DFT results

We ran optB88-vdW//rev-vdW-DF2 on the reaction RhCp(CO)2* → RhCp(CO)* + CO* on Rh(111) precovered with 3.8 NH per nm² (A = 1.57 nm²) (remark: the same calculation in rev-vdW-DF2 missed its lab check on clean surfaces' barriers) and found that its activation barrier from the adsorbed reactant is 0.29 eV, its energy of the transition state relative to the gas-phase reactant is -2.62 eV and its energy of the transition state less that on the clean surface, both relative to the gas is 0.50 eV. We ran rev-vdW-DF2 on CH3CH(CH3)CH3* dissociation to CH3C(CH3)CH3* and H* on the Mo/N termination of β-Mo2N(001) (remark: this method missed its lab check) and found that its activation barrier from the adsorbed reactant is 0.86 eV and its energy of the transition state relative to the gas-phase reactant is 0.32 eV.